PBEsol ΔSCF on r2SCAN+rVV10 geometries gives a Cl atom (in Cl3Si; bonded to Si, and to Pd of the surface) of reacted SiCl4 (split into Cl3Si (on Pd) and Cl (on Pd)) on pristine palladium (111) substrate (coverage = 0.95/nm2) (remark: its lab check passed, but had no case like this; other products may be lower) a Cl 2p3/2 binding energy (referenced to the Fermi level, calibrated to one measured line) of 198.25 eV.

ωB97X-V predicts that the transition state of the gas-phase reaction Mo(MeCp)(CO)2(NO) + Si(NH2)4 → Mo(NHSi(NH2)3)(CO)2(NO) + MeCpH (singlet path; second reactant: a molecular model of an amino group; surface modeled: silicon nitride; MeCpH: 1-methylcyclopentadiene) (remark: another of the model's groups binds in the highest saddle, which may lie too low) has a forming H–C bond length of 1.36 angstrom and a Mayer bond order between the bond-forming H and C atoms of 0.55.

RPBE//rev-vdW-DF2 gives Ru(CO)4* → Ru(CO)3* + CO* on Ru(0001) precovered with 5.9 O atoms/nm² (cell cross-section 1.02 nm^2) (remark: the layer rearranges into a higher form than its reference, and a lower one may exist) a barrier height from the adsorbed reactant to the transition state of 0.17 eV and a transition-state energy relative to the gas-phase reactant of -1.08 eV.

r2SCAN+rVV10 predicts that wurtzite GaN with Ca on 18.8% of the cation sites and compensating vacancies on 6.25% of the N sites (unstressed, disorder represented by a single Ga39Ca9N45 quasirandom cell) has an effective coordination of Ga atoms of 3.8, a mean bond length around Ga of 1.944 angstrom, an effective coordination of Ca atoms of 3.6, a mean bond length around Ca of 2.302 angstrom, an effective coordination of N atoms of 3.6 and a mean bond length around N of 1.957 angstrom.

ωB97M-V//ωB97X-D3(BJ) gives the bimolecular gas-phase exchange In(CH3)3 + SiF4 → In(CH3)2F + SiF3CH3 a κ_Eck at 100 °C for the highest-lying TS of 1, a κ_Eck at 200 °C for the highest-lying TS of 1, a κ_Eck at 300 °C for the highest-lying TS of 1 and a κ_Eck at 400 °C for the highest-lying TS of 1.

DFT (r2SCAN) predicts that a Zn atom (bonded to 4 O; 2.13 Å from the defect) at an O vacancy (charge +2; the missing O was bonded to 5 Zn; nearest metals Zn at 2.0 Å, Zn at 2.1 Å, Zn at 2.1 Å, Zn at 2.5 Å and Zn at 2.5 Å) in amorphous In-Zn mixed oxide with a molar In-to-Zn ratio of 1:2 (remark: not checked against measurements; a learned potential made the glass; includes a lasting rearrangement of the glass; without the cell's charged background, about 0.2 eV higher per unit of positive charge; with the core hole its sign may differ) has a Zn 1s binding energy shift in the initial-state approximation, relative to the Zn mean in the pristine film of 0.16 eV and a Zn 1s BE shift (initial state only, same atom, defective minus pristine) of -0.18 eV.

r2SCAN+rVV10 on rescaled rev-vdW-DF2 geometries gives subsurface interstitial N under the Al/Ni-terminated NiAl(110) surface (the most weakly bound atom of an adsorbed layer of 5.7 N atoms/nm² (4 per cell), with the others left on the surface, most stable site up to 2.15 Å deep) (remark: the same calculation in rev-vdW-DF2 missed its lab check on pure metals) an energy relative to adsorbed N of 0.44 eV.

LAK ΔSCF on r2SCAN geometries gives a metal with a share of the trapped electrons at an O vacancy (charge 0) in a-InGaZnO (In:Ga:Zn = 2:1:1) (remark: not checked against measurements; a learned potential made the glass; some sites may ionize in a larger cell) a mean Ga 2p core-level binding-energy shift over 21 Ga sites (relative to the Ga mean in the defect-free film) of -0.30 eV, a lowest Ga 2p chemical shift from the mean gallium binding energy in the defect-free film (21 sites where the atom is gallium) of -0.82 eV, a highest Ga 2p core-level shift among 21 Ga sites, relative to the mean Ga 2p binding energy of the defect-free film of 0.14 eV, a Ga 2p binding energy shift scatter (1σ, 21 sites where the selected atom is Ga) of 0.26 eV, a Ga 2p core-level shift (CLS) averaged over the 18 sites with 3 O as bonded neighbours and referenced to the mean Ga binding energy in the defect-free film of -0.34 eV and a Ga 2p core-level shift (CLS) averaged over the 3 sites with 4 O as bonded neighbours and referenced to the mean Ga binding energy in the defect-free film of -0.07 eV.

r2SCAN-D4//rev-vdW-DF2 gives solid C4H14B2Cl6N2Si2 (SMILES C[Si](C)(Cl)[NH+]1[B-](Cl)(Cl)[NH+]([Si](C)(C)Cl)[B-]1(Cl)Cl) (molecular crystal, space group Pbca, 4 formula units per primitive cell) (remark: the same calculation in rev-vdW-DF2 missed its lab check on differences between like compounds; melting and decomposition are ignored) a decimal logarithm of the saturated vapour pressure in Pa at 25 °C of -0.8, a decimal logarithm of the saturated vapour pressure in Pa at 100 °C of 2.7, a decimal logarithm of the saturated vapour pressure in Pa at 150 °C of 4.4, a decimal logarithm of the saturated vapour pressure in Pa at 200 °C of 5.7 and a sublimation point at 1 Torr of 357 K.

transition-state theory on HSE06-D3(BJ)//r2SCAN+rVV10 gives the etch step (*Si)3SiBr + HF(g) → (*Si)2SiBrF + *SiH (HF breaking the Si-Si back bond) on Si(111) surface with each topmost Si atom bonded to one Br atom (supercell cross-section 1.15 nm²) (remark: r2SCAN+rVV10 missed its lab check on barriers; a higher saddle may lie on the way; other bonds change too) a log10 reaction rate (s⁻¹ per free site, from gas, 1 Torr, 25 °C) of -40.8, a log10 reaction rate (s⁻¹ per free site, from gas, 1 Torr, 250 °C) of -22.2, a log10 reaction rate (s⁻¹ per free site, from gas, 1 Torr, 600 °C) of -12.1, a log₁₀ of the surface reaction rate constant k (s⁻¹) from the adsorbed state at 25 °C of -34.7 and a log₁₀ of the surface reaction rate constant k (s⁻¹) from the adsorbed state at 250 °C of -15.2.

RPBE on r2SCAN+rVV10 geometries predicts that a shorted capacitor of wurtzite AlN (0001) between Pt(111) electrodes (8 cation planes thick, fcc Pt strained to fit the film, abrupt single-domain model, with 1/3 N removed and 1/3 O added for each outermost cation at its top interface, polarized away from the top interface) (remark: not checked against measurements; an electrode reconstructed) has an out-of-plane internal field E_int in the film (positive if parallel to the polarization) of 0.6 MV/cm.

r2SCAN+rVV10//rev-vdW-DF2 gives atomically adsorbed fluorine on C2H5-covered Al3Ta(110) (Al-terminated, initial C2H5 coverage 2.9/nm²) (cell cross-section 1.4 nm^2) (remark: the same calculation in rev-vdW-DF2 missed its lab check on clean surfaces) an adsorption energy E_ads (negative = bound) of -5.26 eV and a shift in adsorption energy vs. the clean surface (positive if weaker) of 0.16 eV.

RPBE on rescaled r2SCAN geometries gives H migration by the interstitial mechanism in Ta4N5 in I4/m (remark: not checked against measurements) a migration energy for three-dimensional diffusion excluding zero-point energy of 1.95 eV and an Em for 3D diffusion (incl. r2SCAN ZPE) of 1.84 eV.

hybrid DFT (HSE06) gives C on O's site next to Ti on Zr's site in monoclinic ZrO2 in P21/c (in its lowest form at each charge) (remark: its two charges lie on unlike sites or axes; not checked against measurements) a (+4/+2) charge transition level above the VBM at -1.5% hydrostatic volume change of 2.400 eV, a (+4/+2) charge transition level above the VBM at +1.5% hydrostatic volume change of 2.611 eV, a thermodynamic transition level ε(+4/+2) relative to the valence band maximum under -2% biaxial strain in the (001) plane of 2.406 eV, a thermodynamic transition level ε(+4/+2) relative to the valence band maximum under +2% biaxial strain in the (001) plane of 2.651 eV, a thermodynamic transition level ε(+4/+2) relative to the valence band maximum, uniaxial stress along [100] giving -1% strain of 2.528 eV and a thermodynamic transition level ε(+4/+2) relative to the valence band maximum, uniaxial stress along [100] giving +1% strain of 2.472 eV.

TASK on r2SCAN geometries predicts that the P63mc phase of InN incorporating 2.0×10²¹ S atoms per cm³ in place of 6.25% of its N atoms (neutral dopants in a periodic supercell, undoped r2SCAN lattice parameters, without SOC) (remark: the same calculation in HSE06 missed its lab check) has a Fermi level relative to the valence band maximum of 2.593 eV, an optical band gap widening of 2.282 eV, a conduction-electron optical mass m_opt of 0.529 mₑ and an ωp (unscreened) of 2.29 eV.

B3LYP-D4/C-PCM with no outer waters gives [WOF(OH)3]- in aqueous media (distorted trigonal bipyramidal, doublet) a length of the O–H bond to the most positive H atom of 0.970 angstrom, a ZPVE of 116.8 kJ mol⁻¹ and a tungsten coordination number (CN) of 5.

hybrid DFT (HSE06) gives the Bi(Ge)–C(Ge) complex in diamond-cubic germanium in #227 (most favourable atomic arrangement for each defect charge) a relaxation volume for q = -1, EF at the VBM of -5.1 Å^3, a relaxation volume of the defect with charge -1, electron chemical potential at the CBM of -13.2 Å^3, a biaxial strain coefficient of the formation energy ((001) plane, tensile strain positive) in charge state -1, Fermi energy at the valence-band maximum of 30 meV/%, a lowest slope of formation energy vs. tensile strain among defect orientations, uniaxial stress along [110], charge -1, Fermi level at the valence band maximum of -37 meV/% and a maximum strain derivative of the defect formation energy over orientations, uniaxial tension along [110], charge state -1, Fermi level at the VBM of 66 meV/%.

DFT (PBEsol) predicts that the band of the bend of OH bonded to Si (one mode per cell) at the reacting site before the step O-H* + (O)2MoCl3* → (O)3MoCl2* + HCl (earlier: MoCl5 binds at O-H and loses Cl as HCl, then the grafted group loses Cl as HCl to another O-H) on OH-terminated amorphous SiO2 (4.1 OH nm⁻²) (supercell cross-section 1.5 nm²) (remark: such values missed their lab check in r2SCAN+rVV10; one small patch, and a learned potential made the glass) has a harmonic wavenumber of 1043 cm-1.

DFT (r2SCAN) gives an O atom (bonded to 2 Ga and 1 Zn; 3.56 Å from the defect) at interstitial H (charge -1; as a hydroxyl; nearest metals Ga at 2.4 Å, Ga at 2.6 Å, Ga at 2.8 Å, Ga at 2.9 Å and Ga at 3.1 Å) in amorphous Ga-Zn mixed oxide with a molar Ga-to-Zn ratio of 2:1 (remark: not checked against measurements; a learned potential made the glass; metals trap two of the electrons; without the cell's charged background, about 0.2 eV higher per unit of positive charge; with the core hole its sign may differ) an O 1s binding energy shift in the initial-state approximation, relative to the O mean in the pristine film of 0.07 eV and an O 1s BE shift (initial state only, same atom, defective minus pristine) of 0.02 eV.

DFT (r2SCAN) predicts that interstitial N near the interface of SiO2 on Si3N4 (5.9 Å into the amorphous Si3N4 from interface 1, bonded to 3 Si at charge +1, bonded to 3 Si at charge -1, Fermi level at the VBM of amorphous Si3N4, against N2 molecules) (remark: one site in one model; not checked against measurements) has a formation energy (q = 0) of 1.59 eV and a formation energy (q = -1) of 2.55 eV.

hybrid DFT (HSE06) gives the Sc(Hf)–H(i) complex in orthorhombic hafnium oxide in #29 (most favourable atomic arrangement for each defect charge) (remark: not checked against measurements) a change in defect formation energy at -1.5% volumetric strain under hydrostatic deformation, charge state -2, Fermi level at the VBM of 96 meV, a change in defect formation energy at +1.5% volumetric strain under hydrostatic deformation, charge state -2, Fermi level at the VBM of -90 meV, a formation enthalpy change of the defect in charge state -2 with -2% equibiaxial strain in the (001) plane, Fermi energy at the valence-band edge of -26 meV, a formation enthalpy change of the defect in charge state -2 with +2% equibiaxial strain in the (001) plane, Fermi energy at the valence-band edge of -74 meV, a strain-induced shift in formation energy for charge state q = -2 with EF at the valence band maximum, uniaxial stress along [100], ε = -1% of -54 meV and a strain-induced shift in formation energy for charge state q = -2 with EF at the valence band maximum, uniaxial stress along [100], ε = +1% of 46 meV.

RPBE on r2SCAN geometries predicts that Na diffusion via vacancies in trigonal Ni2Al3 in #164 (Al sublattice, paired with V_Al, rich limits at the elemental references or the onset of spontaneous vacancy formation, other compounds not considered) (remark: the same calculation in r2SCAN missed its lab check; an upper bound; diffusion in real samples may be far faster) has an activation energy for diffusion including vacancy formation in the nickel-rich limit of 2.43 eV and an activation energy for diffusion including vacancy formation in the aluminum-rich limit of 3.42 eV.

PW6B95-D3(BJ)//ωB97X-D3(BJ) predicts that the reactant-side complex (gas-phase protolysis, Hf(CH3O)2(OH)2 + H2O → Hf(CH3O)(OH)3 + CH3OH) (S = 0) (remark: not checked against measurements) has a ΔH_298 with respect to the isolated reactants of -44.8 kJ mol⁻¹.

rev-vdW-DF2 gives a ZrSSe (Se-Zr-S from the bottom) on ZrS2 bilayer with the top layer displaced halfway from the AbC AbC toward the AbC BcA stacking (stacking order: bottom → top, anions: uppercase, in-plane lattices: strained to match) (remark: not checked against measurements; sensitive to the choice of valence shells) an E_rel (reference: AbC AbC stacking) of 30.18 meV per unit cell and a van der Waals gap (distance between facing atomic planes) of 3.115 angstrom.